Simulation summary

Calculations on an O atom (bonded to 1 In, 1 Ga and 2 Zn; 3.69 Å from the defect) at an O vacancy (charge +2; the missing O was bonded to 1 Ga and 2 Zn; nearest metals Zn at 2.6 Å, Zn at 2.8 Å, Zn at 2.9 Å, Ga at 2.9 Å and Ga at 3.5 Å) in amorphous InGaZnO4 with HSE06 on r2SCAN geometries (remark: such values missed their lab check; a learned potential made the glass) yield a ¹⁷O NMR quadrupolar coupling parameter C_Q of 3.84 MHz.